First-principles data

| Compound | Space group | Case | Theory | E$_{vac}$ − E$_{CBM}$ [eV] |
|---|---|---|---|---|
| triclinic Zn$_3$(HPO$_4$)(SeO$_3$)$_2$·H$_2$O(0 1 1) surface | P$\bar{1}$, #2 | top layer ZnHSe, then O, from the bulk band edges | r²SCAN | 2.05 |
| monoclinic C$_8$H$_{16}$FeN$_4$Na$_2$O$_4$S$_2$(1 0 $\bar{1}$) surface | P2$_1$/c, #14 | top layer 2 H (out of 3 H), then CH, a half layer of H$_6$O$_4$N$_2$, S, CN, C$_2$H, 3 H, Na$_2$Fe, H (out of 3 H) and CH, from the bulk band edges | HSE | 0.88 |
| monoclinic Sr$_3$CoRuO$_6$(1 1 0) surface | C2/c, #15 | top layer O, then Co, from the bulk band edges | r²SCAN+U | 2.49 |
| Ag2ZrF6 | P42/mnm | (001) surface, ending in Ag over 2 F, from the bulk band edges | HSE | 2.45 |